First-principles data

r2SCAN with semicore states gives an O atom (bonded to 1 In, 2 Ga and 1 Zn at 1.84 to 2.33 Å) in a-InGaZnO (In:Ga:Zn = 1:2:1) (pristine structure from quench run 8) (remark: such values missed their lab check; a learned potential made the glass) a quadrupole coupling C_Q of ¹⁷O of -3.51 MHz.
HSE06 predicts that a defect pair of an interstitial Fe atom and an Au substitutional in diamond cubic Si (Fd-3m, cubic) (charge 0, spin 3/2, about Cs symmetry, nucleus: Si with 4 Si at 2.34 to 2.40 Å and 1 Fe at 2.61 Å, 2.61 Å from the atom with the most spin) (remark: the isotropic part lacks core polarization) has a principal ²⁹Si hyperfine value (smallest in size) of -6.21 MHz, a principal ²⁹Si hyperfine value (middle in size) of -7.49 MHz and a principal ²⁹Si hyperfine value (largest in size) of -8.43 MHz.
rev-vdW-DF2 predicts that an ordered monolayer of C6H6O (R-OH → RO* + H*, R = phenyl, H* on a surface anion) on bare MgO(100) surface (4.55 × 10¹⁴ molecules/cm², 2 per cell) (remark: protons moved, so the layer isn't quite the equation's product) has a mean number of bonds to the surface of 1 per molecule and a mean bond length from the molecule's O to the surface's Mg of 2.08 Å.
r2SCAN ΔSCF on HSE06 geometries gives a Si atom (bonded to 1 O at 1.64 Å, 1 N at 1.71 Å and 2 Si at 2.29 to 2.34 Å; bonded to the added N; 2.5 Å into the Si from the interface) at a regular Si-Si bond with added NH (charge 0; 1.2 Å into the Si from the interface) in a stack of structural model 3 of SiO2 on (001)-oriented Si (remark: atoms' shifts narrowly missed their lab check; one small model of the interface; the frozen core made Si's shifts 12% too large in test molecules) a core-level Si 2p binding-energy shift (relative to the same atom without the defect) of 0.50 eV.